DFT results

| Crystal | Space group | Method | min[E_CB2(k) − E_CB1(k)] for k near the CBM (HSE06, up to 5 eV) [eV] |
|---|---|---|---|
| SrZnO2 | #62 | HSE06 | 1.37 |